r²SCAN+rVV10 predicts that a surface Ga atom (bonded to 3 F and 3 O; 1.5 Å below the adsorbate-free surface's top heavy atom) beside reacted HfCl4 (split into Cl3Hf (on F and Ga) and Cl (on Ga)) on fluorinated β-phase Ga2O3(010) with terminal and bridging F densities of 2.9 and 8.7 per nm² (coverage 0.73 per nm²) (remark: the surface is metastable, as it has a lower form; other products may be lower) has a minimum bond distance r_min(Ga–F) of 1.76 angstrom, a longest Ga–F bond of 2.00 angstrom, a minimum bond distance r_min(Ga–O) of 1.89 angstrom and a longest Ga–O bond of 2.14 angstrom.